Computed values

At the TASK level, the Ga_Al substitutional defect near the Al₂O₃/In₀.₅Ga₀.₅As(001) interface (cation-terminated In₀.₅Ga₀.₅As face) (2.0 Å into the amorphous Al2O3 from interface 2, the lower cation-terminated (001) face of In0.5Ga0.5As against Al2O3, at a site bonded to 4 O) (remark: one site in one model; shallow levels aren't counted; includes a wider rearrangement of the stack) shows a sole stable charge state within the In₀.₅Ga₀.₅As band gap of 0.00 e.